Simulation summary

At the hybrid DFT (HSE06) level, Rb3CuCl5 in C2/c shows an Eg (HSE06) of 1.89 eV.